Calculated properties

Sn$_3$GeSi$_{10}$ (#160); DFT-HSE06; calculated smallest direct gap 0.639 eV; hole mass (harmonic mean over directions) 0.184 m_e
intermetallic OsPt$_4$ (#87); SevenNet-l3i5 (machine-learned potential); volume 15 Å³/atom
Cs2AlCl5 (P4/mmm, #123); DFT-r2SCAN; lowest optical phonon at the zone centre (negative if imaginary) -109.4 cm⁻¹
Rb$_2$O (rubidium oxide) (#136); DFT-r2SCAN (remark: without LO-TO splitting); highest zone-center phonon 256 cm-1
HfZrSnN (P-6m2); LDA+SOC; density of states within about 0.2 eV of the Fermi level 0.409 states/eV per atom
O3-type sodium cobalt oxide, -2% (0001) biaxial strain; AM05+U; energy relative to the unstrained cell 9.367 meV/atom; mean in-plane stress, positive in tension -7.976 GPa
FrK$_2$F$_3$ (francium potassium fluoride) (#164); DFT-PBEsol; bulk modulus 29 GPa
intermetallic Rh$_4$TiAl$_5$ (#123); DFT-PBEsol (remark: without LO-TO splitting); highest zone-center phonon 409 cm-1